Simulation summary

| crystal | symmetry | case | functional | result | measured |
|---|---|---|---|---|---|
| NbO2F | P-6m2, hexagonal | - | r²SCAN | calculated density 3.66 g/cc; atomization energy per atom 6.29 eV/atom | NbO2F (Pm-3m): density 4 g/cm³ |
| Bi2Zn5S8 | P-4m2, tetragonal | - | r2SCAN+rVV10 | m_e* 0.37 m_e | - |
| Zr4InC2S | P-6m2 | - | phonons alone in r2SCAN, at 300 K | electron MFP at room temperature from r²SCAN 16.6 nm | - |
| KSrNi4As4 | Cmmm, orthorhombic | - | r2SCAN+rVV10 | calculated density 5.94 g/cc; energy relative to the most stable decomposition products 17 meV atom⁻¹; atomization energy per atom 4.05 eV/atom; N(E_F) 0.60 per eV per atom | - |
| NaTaN2 | R-3m, rhombohedral | - | r²SCAN | volume per atom 11.9 Å^3/atom | - |
| Pt3Sb | I4/mmm, tetragonal | - | r²SCAN | volume per atom 16.8 Å^3/atom | - |
| Y2ZnSi3 | P-6m2, hexagonal | - | GGA-PBEsol | enthalpy of formation -0.73 eV/atom | - |
| CaHfS3 | Cmcm, orthorhombic | - | r²SCAN | r2SCAN high-frequency relative permittivity 7.30 | - |
| Y2CF2 | R-3m, rhombohedral | temperature: 600, doping: 20 | a constant relaxation time in r2SCAN with spin-orbit coupling | CRTA Seebeck coefficient α at an n-type carrier density of 10²⁰ cm⁻³ and 600 K -259 uV/K; p-type Seebeck coefficient S (CRTA, p = 10²⁰ cm⁻³, T = 600 K) 438 uV/K | - |
| KPaO3 | Pm-3m, cubic | - | r²SCAN | high-frequency dielectric constant 4.11 | - |
| YCuTe2 | P2_1/m, monoclinic | - | r2SCAN+D4 | magnetic moment per atom 0.00 Bohr magnetons per atom | - |
| RbNa2B3O6 | Cc, monoclinic | - | HSE | calculated band-gap energy 5.73 eV | - |
| InPS4 | Pc, monoclinic | - | r2SCAN+rVV10 | highest piezoelectric coupling k² for thickness-longitudinal vibration 2.7 %; largest d_33 over all crystal orientations 8.5 pC/N; highest longitudinal piezoelectric stress constant 0.38 C/m²; maximum e31,f 0.30 C/m²; maximum longitudinal piezoelectric voltage coefficient 114.0 mV m/N; largest ratio of the squared effective piezoelectric coefficient e31,f to the absolute permittivity 1.0 GPa | - |
| TbCo2Si2 | I4/mmm, tetragonal | - | PBEsol, harmonic | lowest non-acoustic phonon frequency at Γ using the PBEsol functional (negative values denote imaginary modes) 151 cm-1; highest zone-centre vibrational frequency in PBEsol neglecting LO–TO splitting 411 cm-1; minimum phonon wavenumber over wave vectors that double the unit cell (DFT-PBEsol, negative when imaginary) 100 cm-1; GGA-PBEsol frequency of the leading phonon instability (negative, 0 if absent) 0 cm-1; maximum lattice vibrational frequency at the PBEsol level 411 cm-1; PBEsol mean phonon frequency ⟨ω⟩ 256 cm-1 | - |
| CaCuP | P6_3/mmc, hexagonal | - | PBE0 | calculated lowest direct bandgap 2.16 eV; calculated density 4.02 g/cc | - |
| SmCo2N2 | I4/mmm, tetragonal | - | GGA-PBEsol | volume per atom 10.8 Å^3/atom | - |
| Ga3Al4Si3As6 | R3m, rhombohedral | - | PBEsol, at 300 K with vibrations | vibrationally corrected PBEsol equilibrium volume at room temperature 22.40 Å^3/atom | - |
| K3RhH6F12 | R-3 | - | r2SCAN with spin-orbit coupling | energy separation between the valence-band maximum and the split-off band in r2SCAN 0.237 eV; VB-edge spin splitting Δ_v from r2SCAN 0.000 meV; Rashba parameter at the VBM (r2SCAN) 0.00 eV Å; r²SCAN spin-splitting energy ΔE at the CBM 0.000 meV; α_R (CBM, r2SCAN) 0.00 eV Å | - |
| K3P4N6F4(PF6) | R-3, rhombohedral | gap: G0W0 | the Bethe-Salpeter equation (on r2SCAN's bands, from G0W0's gap) | calculated first bright exciton energy (based on the G0W0 gap) 6.61 eV | - |
| YbF2 | P-62m, hexagonal | - | GGA-PBEsol | Hubbard-I promotion energy of an f electron into empty conduction states 3.2 eV | - |
| Ti3SiC2 | P63/mmc | - | PBEsol+Gutzwiller | DFT+Gutzwiller mass renormalization 1.06; r.m.s. on-site magnetic moment per Cartesian component at the largest-moment site (Gutzwiller method) 1.53 μ_B | - |
| MgPo | P6_3mc, hexagonal | - | HSE | enthalpy of formation -0.79 eV/atom | - |
| Ga3S4 | Pnnm, orthorhombic | - | DD-RSH-CAM with spin-orbit coupling | calculated band-gap energy 3.14 eV | - |
| YRuB2 | Pnma, orthorhombic | - | r²SCAN | elastic bulk modulus 191 GPa; shear modulus 115 GPa; Young's modulus (Y) 288 GPa | - |